Simulation summary

When Cu4Bi4Hf2O8Se3S [Amm2] is calculated with DFT-PBEsol (remark: doubtful: the cell and its end members may not have kept one structure), the ΔE$_{mix}$ vs. I4/mmm Cu$_{2}$Bi$_{2}$HfO$_{4}$Se$_{2}$ and I4/mmm Cu$_{2}$Bi$_{2}$HfO$_{4}$S$_{2}$ is 1.415 meV per atom.
We ran DFT-r2SCAN on Cu$_{4}$Bi$_{4}$Hf$_{2}$O$_{8}$SeS$_{3}$ [Amm2] (remark: doubtful: the cell and its end members may not have kept one structure) and found that its ΔE$_{mix}$ vs. I4/mmm Cu$_{2}$Bi$_{2}$HfO$_{4}$Se$_{2}$ and I4/mmm Cu$_{2}$Bi$_{2}$HfO$_{4}$S$_{2}$ is 1.378 meV per atom.